Q: What does HSE06 at r²SCAN's lattice give for a defect pair of substitutional Ga and Li in an interstitial position in Si (charge 0, C3v symmetry, atom: the defect's Li, with 1 Ga and 9 Si as neighbours)?
A: The Einstein wavenumber ν̃_E in the stiffest direction with the remaining atoms held fixed (supercell of 64 sites, one k-point) is 419 1/cm.

Task: estimate the r2SCAN result for a defect pair of a Zr atom occupying an Al lattice site and a N self-interstitial in AlN (charge -2, Cs symmetry, atom: the defect's N, with 5 Al, 1 Zr and 3 N as neighbours).
Answer: highest single-atom vibrational wavenumber with all other atoms frozen 785 1/cm, Einstein wavenumber along the intermediate principal axis (all other atoms fixed) 666 1/cm and lowest principal Einstein frequency of the atom with the rest of the lattice held fixed 580 1/cm

Q: What does r2SCAN give for F on C's site next to N on C's site in 4H-SiC in P63mc (4H polytype, charge -1, C1 symmetry, atom: the defect's F, with 2 Si as neighbours)?
A: The highest single-atom vibrational wavenumber with all other atoms frozen is 633 1/cm, the Einstein wavenumber along the intermediate principal axis (all other atoms fixed) is 394 1/cm and the lowest principal Einstein frequency of the atom with the rest of the lattice held fixed is 255 1/cm.

Task: estimate the r2SCAN result for a defect pair of a C atom occupying a P lattice site and a Si atom occupying an In lattice site in InP (charge 0, C3v symmetry, atom: the defect's C, with 1 Si and 3 In as neighbours) (remark: further local modes may be missing).
Answer: highest single-atom vibrational wavenumber with all other atoms frozen 603 1/cm, Einstein wavenumber along the intermediate principal axis (all other atoms fixed) 458 1/cm and lowest principal Einstein frequency of the atom with the rest of the lattice held fixed 457 1/cm